Computed values

| Compound | Space group | Functional | Lowest optical phonon at the zone centre (negative if imaginary) [cm⁻¹] |
|---|---|---|---|
| Ti2Zn5Si | Pbam | DFT (r2SCAN) | 85.89 |